Computed values

- HfTa3CN3 (Pm-3m): HSE03 bulk modulus K 338 GPa
- Zr₆In₃C₂As (Cm): MACE-MPA-0 (machine-learned potential) bulk modulus K 107 GPa